Calculated properties

We ran PET-MAD-S 1.6 (machine-learned potential) on the hexagonal TaHfN2 (11-20) surface (space group P-6m2, #187) (film thickness 7.5 Å) and found that its surface energy γ is 2.8 J/m^2.